DFT results

| formula | symmetry | case | method | remark | result |
|---|---|---|---|---|---|
| a 3-atom Sb cluster on bare WC(0001), ending in W | - | lowest form found, unreacted with the surface | RPBE | the same calculation in r2SCAN+rVV10 missed its lab check | binding energy per atom against isolated adatoms (positive if bound) 0.06 eV; energy to detach one atom as an isolated adatom 0.22 eV; binding energy per atom against free atoms (positive if bound) 3.91 eV |
| bare Co(0001) | - | C atom (bonded to H, 2 C and Mg; one of 3 alike) of intact adsorbed MgCp2, coverage 1.19 per nm² | r2SCAN ΔSCF on r2SCAN+rVV10 geometries | not checked against measurements; partly dissociated, with a bond stretched by over 18%; at best metastable, as a reacted form is lower | core-level C 1s binding-energy shift (relative to C bonded to H, 2 C and Mg in gaseous MgCp2, after adding the adsorbate-free surface's work function) -0.56 eV; initial-state part of the C 1s shift (relative to C bonded to H, 2 C and Mg in gaseous MgCp2, after adding the adsorbate-free surface's work function) 1.67 eV; final-state (screening) part of the C 1s shift (relative to C bonded to H, 2 C and Mg in gaseous MgCp2, after adding the adsorbate-free surface's work function) -2.23 eV |
| subsurface interstitial H under the Mo(100) surface | - | 1.3 H atoms/nm², most stable site 2.15 to 4.3 Å deep | rev-vdW-DF2 | - | absorption energy (H taken from gaseous ½ H2, negative if exothermic) 0.47 eV |
| wurtzite GaN | P63mc | P on N's site next to interstitial F, charge +3, C1 symmetry, local vibrational mode: the 3rd highest of 5, mainly a stretch of Ga-P, in a phonon gap | PBEsol at r2SCAN's lattice | its lab check passed, but had no case like this; the structure may be metastable in r2SCAN | harmonic wavenumber 449 cm-1 |
| transition state for B diffusion into the stepped Ru(10-15) surface | - | B coverage 1.0 atoms/nm², between the most stable subsurface sites at depths of up to 2.15 Å and 2.15–4.3 Å | rev-vdW-DF2 | - | vibrational frequency of B in the fixed host (lower of two modes across the path) 785 cm⁻¹; vibrational frequency of B in the fixed host (higher of two modes across the path) 855 cm⁻¹ |
| bare aluminum (111) substrate | - | band of the symmetric C-H stretch of CH3 bonded to Si (3 modes per cell) at the reacting site after the step SiMe3(NMe2) → SiMe3* + NMe2*, in-plane cell area of 1.1 nm² | PBEsol | the product may have lower forms | mean length of the stretching bonds 1.105 Å |
| Y-doped wurtzite AlN with Y on 33.3% of cation sites | - | biaxially strained (-1%) (0001) film, single Al32Y16N48 SQS, coherent polarization reversal through the layered hexagonal phase | LDA | - | spontaneous polarization (half the charge switched along c) 112.0 μC/cm² |
| zinc blende indium phosphide | - | rhodium substituting for indium (RhIn), ground-state structure at each charge state q | r2SCAN | the spin is unsure | transition level above valence band (+1/0) 0.39 eV; pressure coefficient of the transition level's height above the valence band (+1/0) -4 meV/GPa; pressure coefficient of the transition level's depth below the conduction band (+1/0) 90 meV/GPa |